Simulation summary

Compound  Symmetry  System  Theory  Result
ScZr2N3  C2/m  spin-orbit: if heavy  phonons alone in r2SCAN, at 300 K  phonon-limited resistivity at 300 K 16.95 μΩ cm; mean free path of electrons at 300 K in r2SCAN, with any correction for spin-orbit coupling 6.4 nm
MoPt2-type VPt2  Immm  -  G0W0@r2SCAN  lifetime of electrons at 2 eV by G0W0 4.3 fs; inelastic mean free path of electrons at 2 eV by G0W0 1.0 nm; inelastic mean free path of electrons at 5 eV by G0W0 1.34 nm; lifetime of holes at 2 eV by G0W0 6.2 fs; inelastic mean free path of holes at 2 eV by G0W0 1.9 nm
MgZnSe$_2$  P$\bar{4}$m2  -  AMSET without the carriers' screening of phonons (r2SCAN's bands fitted to HSE06's, with spin-orbit coupling)  share of polar phonons in the pure crystal's scattering of electrons at 900 K 96 %; ratio of the best axis's peak power factor with electrons at 900 K by AMSET to the worst axis's at that doping 1.0; peak power factor with electrons at 900 K by AMSET along the best axis 4.3 μW/(cm K²); conductivity with 10¹⁹ electrons per cm³ at 900 K by AMSET 73 S/cm; mobility with 10¹⁹ electrons per cm³ at 900 K by AMSET 45 cm²/(V s)
Cd3ZnO4  Pmn21  -  r2SCAN meta-GGA  lattice thermal conductivity in its best direction at 300 K by the Boltzmann equation in r2SCAN 8.24 W/(m K)
BiSb3O9  P21/m  -  HSE06 hybrid DFT  calculated band gap 3.8 eV
Y$_5$Zr$_3$N$_8$  R$\bar{3}$m  -  r2SCAN meta-GGA  plasma energy in r2SCAN 5.56 eV; resistivity at 300 K of a square wire 8 nm wide in r2SCAN 34.0 μΩ cm; phonon-limited resistivity at 77 K by Ziman's formula in r2SCAN 0.88 μΩ cm; Drude lifetime of the electrons at 300 K in r2SCAN 10.5 fs; rise of the phonon-limited resistivity with temperature at 300 K in r2SCAN 0.469 % per K; ratio of the highest to the lowest resistivity by direction in r2SCAN 1.02
Cd$_4$ZnS$_5$  R3m  -  r2SCAN+rVV10  volume 24 Å³ per atom
CuGaSiSe$_4$  I$\bar{4}$  -  r2SCAN with the gap of HSE06, with independent particles  highest principal refractive index at 1550 nm 2.65